Simulation summary

Fe2BaSe3 (Pm, No. 6) was studied in r2SCAN+rVV10, where its shear modulus equals 17 GPa and its Young's modulus equals 44 GPa.
TiWN3 (Cmcm) was studied in PBEsol, where its density equals 9.13 g/cm³, its energy above competing phases equals 144 meV/atom and its states at Fermi level equals 0.38 per eV per atom.